First-principles data

Within HSE06, a Si dangling bond (backed by three Si) near the interface of SiO2 on Si(001) under 1.5% biaxial compression (0.9 Å from interface 2 on the Si side) (remark: one site in one model; this method missed its lab check) is found to have an A_iso(29Si) of the atom with the highest spin population, q = 0 of -305.5 MHz.